Within RPBE//rev-vdW-DF2, a (010)-oriented TiSi2 surface in Fddd, no. 70 (outer planes as cut: Ti/Si/Si/Ti at depths of 0.0/0.7/1.4/2.1 Å, axes: 4.8 × 8.3 × 8.5 Å) (remark: not checked against measurements) is found to have a work function of 3.06 eV. Measurements on TiSi2 (Fddd) find a work function of 3.95 eV.

a (110)-oriented Ni2Si surface in Pnma, no. 62 (outer planes as cut: Ni/Ni/Ni/Ni at depths of 0.0/0.4/0.6/1.0 Å, axes: 5.0 × 3.7 × 7.0 Å) was studied in rev-vdW-DF2 (remark: not checked against measurements), where its work function equals 4.84 eV. In experiments on Ni2Si (Pnma), the work function is 4.9 eV.

Co-doped Cu(100) with 0.25 ML Co substituted in the surface layer was studied in r²SCAN+rVV10 (remark: the added element's arrangement is assumed), where its work function equals 4.60 eV.

Within LDA on rescaled PBEsol geometries, a (332)-oriented TiN surface in Fm-3m, no. 225 (N-terminated (111) vicinal, no reconstruction, 2nd-lowest-energy step termination at mid-range μ in PBEsol, lowest CN = 2 (N), N step excess of +0.33 atoms per period over bulk and terrace contributions) (remark: not checked against measurements) is found to have a work function of 7.40 eV. Experiment gives TiN (Fm-3m) a work function of 4.5 eV (approximate value).

a (131)-oriented ZrSi2 surface in Cmcm, no. 63 (outer planes as cut: Zr/Si/Si/Zr at depths of 0.0/0.1/1.9/2.0 Å, axes: 3.7 × 14.8 × 3.7 Å) was studied in optB88-vdW//rev-vdW-DF2 (remark: not checked against measurements), where its work function equals 3.61 eV. Experiment gives ZrSi2 (Cmcm) a work function of 3.8 eV (298 K).

Within r²SCAN+rVV10//rev-vdW-DF2, the (001) surface of PtSi in Pnma (outer planes as cut: Si/Pt/Pt/Si at depths of 0.0/0.7/1.3/2.0 Å, axes: 5.7 × 3.6 × 6.0 Å) (remark: not checked against measurements) is found to have a work function of 4.90 eV. Measurements on PtSi (Pnma) find a work function of 5.4 eV (approximate mid-value of reported values).

a (101)-oriented TiSi surface in Pnma, no. 62 (outer planes as cut: Ti/TiSi/Si/Si at depths of 0.0/1.0/1.4/2.2 Å, axes: 6.5 × 3.6 × 5.0 Å) was studied in optB88-vdW//rev-vdW-DF2 (remark: not checked against measurements), where its work function equals 3.38 eV.

a (775)-oriented Ir surface in Fm-3m, no. 225 (unreconstructed (111) vicinal) was studied in r²SCAN+rVV10 on rescaled PBEsol geometries (remark: not checked against measurements), where its work function equals 5.42 eV. Experimentally, Ir (phase not stated) has a work function of 5.4 eV (Richardson work function, thermionic emission).

Within optB88-vdW//rev-vdW-DF2, a (211)-oriented NbAl3 surface in I4/mmm, no. 139 (outer planes as cut: Nb/Al/Al/Al at depths of 0.0/0.4/0.8/1.3 Å, axes: 3.8 × 3.8 × 8.6 Å) (remark: not checked against measurements) is found to have a work function of 3.86 eV.

Within rev-vdW-DF2, a (100)-oriented PtAl2 surface in Fm-3m, no. 225 (outer planes as cut: Pt/Al2/Pt/Al2 at depths of 0.0/1.5/3.0/4.4 Å) (remark: not checked against measurements) is found to have a work function of 4.67 eV.

Within RPBE, Bi-doped Rh(111) with 0.25 ML Bi substituted in the surface layer (remark: the added element's arrangement is assumed) is found to have a work function of 4.04 eV.

Ge-doped W(110) with 0.25 ML Ge substituted in the surface layer was studied in r²SCAN+rVV10 (remark: the added element's arrangement is assumed), where its work function equals 4.72 eV.